## Cd3MnTe4 (R3m), spins ferromagnetic
r2SCAN results
magnetic moment: 0.62 Bohr magnetons per atom

## Y6O6TeS2 (P-31m)
MACE-MPA-0 (machine-learned potential) results
remark: without LO-TO splitting
ω_max(Γ): 443 cm⁻¹

## C6H6N2O4S (Cc), at 4.5 GPa
HSE06+D3 results
length of lattice vector a: 7.101 angstrom
unit cell dimension b: 13.77 angstrom
unit-cell edge length c: 6.708 angstrom
crystallographic density D_x: 2.051 g/cm^3
mean nearest-neighbour (NN) spacing: 1.177 angstrom
minimum first-shell coordination distance d_min of C: 1.076 angstrom

## Hf3ZrO8 (Amm2)
HISS results
calculated lowest direct bandgap: 7.111 eV